Computed values

| formula | space group | case | measured | functional | remark | result |
|---|---|---|---|---|---|---|
| Ni₃Hf | Pmmn | - | - | SevenNet-l3i5 (machine-learned potential) | - | lowest optical phonon at the zone centre (negative if imaginary) 74.31 cm⁻¹ |
| COSe | R3m | - | - | HSE06+D3 | - | density 2.310 g/cm³; mean distance to the nearest neighbour 1.340 Å; lattice constant a 6.644 Å; lattice constant c 6.034 Å; mean distance from the Se site to its first shell of neighbours 1.702 Å |
| PtPd₂W | I4/mmm | (001) biaxial strain, ε_∥ = +4.5%, ε_⊥ = 0 | - | EAM (force field) | - | energy relative to the unstrained cell 74.77 meV/atom; mean in-plane stress, positive in tension 14.63 GPa |
| IrBa₂O₄ | I4/mmm | (001) biaxial strain, ε_∥ = +2%, ε_⊥ = 0 | - | rev-vdW-DF2 | - | density of states within about 0.2 eV of the Fermi level 0.610 states/eV per atom; energy relative to the unstrained cell 11.59 meV/atom; mean in-plane stress, positive in tension 5.459 GPa |
| calcium thiosilicate (Ca₂SiS₄) | P2₁/m | - | - | GLLB-SC | - | hole mass (harmonic mean over directions) 0.855 m_e |
| Ga₂Ba₃Ge₂ | Immm | (001) in-plane biaxial strain of -2.4% | - | DFT-r2SCAN | - | density of states within about 0.2 eV of the Fermi level 0.390 states/eV per atom; energy relative to the unstrained cell 9.763 meV/atom; mean in-plane stress, positive in tension -2.062 GPa |
| HgCd₂MgTe₄ | P3m1 | - | - | DFT-HSE06 | doubtful: two programs disagree under PBEsol | calculated band gap 1.19 eV |
| MoIn₆O₁₂ | R3̄ | - | - | BLYP | - | calculated smallest direct gap 2.425 eV |
| Pd₅MnIn₄ | P4/mmm | - | - | SevenNet-l3i5 (machine-learned potential) | not the ground state | formation energy -0.45 eV/atom |
| fcc krypton | - | - | density = 3.09 g/cm³ (solid, solid, cryogenic), a = 5.68 Å (fcc, 82 K) | r²SCAN+D3(BJ) | - | density 3.005 g/cm³; mean distance to the nearest neighbour 4.031 Å; lattice constant a 5.701 Å; mean distance from the Kr site to its 12 nearest neighbours 4.031 Å |
| Cu₅AgRu₂ | P3m1 | - | - | MS-B86bl | - | density of states within about 0.2 eV of the Fermi level 0.762 states/eV per atom |
| GaAu₅P | P4/mmm | - | - | SCAN+rVV10 | - | volume 17.2 Å³/atom |